When the V_O–V_Al complex in θ-Al2O3 (charge +2, spin 3/2, on the Al site with 4 O at a mean 1.77 Å and the O site with 3 Al at a mean 1.83 Å, about Cs symmetry, nucleus: Al with 6 O at 1.85 to 2.02 Å, 1.91 Å from the atom with the most spin, mean of 2 alike) is calculated with PBEsol on HSE06 geometries (remark: the ground state is unsure), the ²⁷Al quadrupolar coupling constant is 3.28 MHz and the net spin within the atom's Voronoi cell is -0.005 electrons.

We ran DD-PBE0 on HSE06 geometries on P_Al in wurtzite AlN in P63mc (charge -1, spin 1/2, about Cs symmetry, nucleus: Al with 4 N at 1.82 to 1.91 Å, 3.5 Å from the atom with the most spin, mean of 2 alike) (remark: this charge is never the stable one) and found that its ²⁷Al quadrupolar coupling constant is -6.67 MHz and its net spin within the atom's Voronoi cell is 0.002 electrons.